DFT results

## ordered InP0.875Sb0.125 (space group #160), neutral antisite Sb on the P sublattice (site 2 of 7), 48-atom cell
DFT (PBEsol) results
computed gap between filled and empty levels: 0.000 eV

## ordered GaSe0.75S0.25 (space group #26), neutral missing Ga atom (site 3 of 4), 32-atom cell
HSE06+D3(BJ) results
computed gap between filled and empty levels: 0.000 eV

## ordered Cd0.75Zn0.25O (space group #31), substitutional Au impurity at the Zn site, 1 in 4
DFT (PBEsol) results
computed gap between filled and empty levels: 0.000 eV

## Mg2CdZn3O6 (space group Pm), neutral Cd interstitial, 24-atom cell
GW (G0W0 from r2SCAN) results
computed gap between filled and empty levels: 1.292 eV